CuSiO3·H2O (space group R-3) was studied in rVV10 (remark: in its own antiferromagnetic order), where its net magnetic moment μ equals 0.00 μ_B/atom.